Crystal	Case	Functional	Ionisation energy [eV]
As₂S₃	2D sheet, uniaxially strained in-plane by -2%, normal to a shortest lattice vector	HSE06@PBE	6.23